We ran HSE06-D3(BJ) on r²SCAN+rVV10 geometries on a bilayer of GaSe-type GaInS2 (S-Ga-In-S from the bottom) on SnS2 sliding from AbC AccA to AbC BaaB stacking (sites lettered from the bottom, anions in capitals, strained to a common lattice) (remark: not checked against measurements) and found that its change in the electrostatic potential step (top vacuum minus bottom vacuum) is -27.3 mV and its out-of-plane 2D switchable polarisation (magnitude of ΔP$_{z}$/2) is 0.121 pC/m.